Ba2ThZrO6 [P2_1/c, #14]; r2SCAN (remark: without LO-TO splitting); highest zone-center phonon frequency: 743 cm⁻¹